Computed values

Task: estimate the PBEsol result for Ta2V3C5 (P-6m2, No. 187) (lattice fixed to that of Ta2Nb3C5).
Answer: magnetic moment 0.26 μB/atom

Task: estimate the PBE result for MnP-type FeAs (Pnma) (+2.4% biaxial strain in the (010) plane, other dimensions held).
Answer: magnetic moment 0.00 μB/atom

Task: estimate the PBEsol result for KFeTe2 (C2/c, No. 15) (+3% (010) biaxial strain, out-of-plane dimension fixed).
Answer: magnetic moment 0.00 μB/atom

Q: What does PBEsol give for NbCo2Pt (P4/mmm) (on the lattice of NbCo2Ni)?
A: The magnetic moment is 0.14 μB/atom.

Q: What does rSCAN give for ZrCr2MoN4 (P3m1, No. 156) (remark: not the ground state)?
A: The magnetic moment is 0.71 μB/atom.

Q: What does LDA give for Hf2NbTiO8 (P-42m, No. 111) (remark: doubtful: the run may have ended in a false, metastable or unconverged electronic or spin state)?
A: The magnetic moment is 0.00 μB/atom.

Q: What does PBE+U give for Eu2Cu3P4 (Ibam, No. 72)?
A: The magnetic moment is 1.54 μB/atom.

Q: What does PBEsol give for MnSiN2 (Pna21, No. 33) (+3.6% (001) biaxial strain, out-of-plane dimension fixed)?
A: The magnetic moment is 0.00 μB/atom.